Task: estimate the PBEsol on r²SCAN geometries result for the coherent twin boundary with (111) as the twin plane in CdTe (space group F-43m) (a rotation twin, with 2×10²⁰ free electrons per cm³) (remark: not checked against measurements).
Answer: fault energy per unit area 6.7 mJ/m²

Q: What does HSE06 hybrid DFT give for V_O near the interface of orthorhombic Hf0.5Zr0.5O2 with its (100) face on amorphous SiO2 (0.7 Å into the amorphous SiO2 from interface 2, at a site bonded to 1 Hf + 1 Si, Fermi level at the VBM of orthorhombic Hf0.5Zr0.5O2, against O2 molecules) (remark: one site in one model; includes a wider rearrangement of the stack; probably a metastable form; not checked against measurements)?
A: The formation energy (q = +2) is -4.30 eV.